Simulation summary

crystal; symmetry; theory; remark; formation energy from the elements [eV per atom]
Rb2SeF6; Fm-3m; HSE06 hybrid DFT; -; -2.26
SiGe5P6; Cm; HSE06+D3(BJ); -; -0.02
Nb3HfCN3; P4mm; HSE06 hybrid DFT; doubtful: it includes the strain energy of another functional's geometry; -1.13
Gd2AsN; P4/mmm; PET-OMat-S (machine-learned potential); -; -1.18
Sc4PAsBiSb; P2/m; HSE06 hybrid DFT; -; -1.30
cadmium gold fluoride CdAu2F8; C2/m; r²SCAN+rVV10+SOC; -; -1.57
behierite (BTaO4); -; DFT (PBEsol); -; -2.83
magnesium silver fluoride MgAgF4; P2_1/c; HSE06 hybrid DFT; -; -2.30
MoZnAl2; I4/mmm; AM05+SOC; doubtful: it includes the strain energy of another functional's geometry; -0.26
Hf-Mo-Ag compound Hf2MoAg; P4/mmm; r2SCAN meta-GGA; -; -0.10
HfV2SSe5; P3m1; mBEEF; doubtful: it includes the strain energy of another functional's geometry; -0.95
Ge3P2As; C2/m; PET-OMAD-S (machine-learned potential); -; -0.01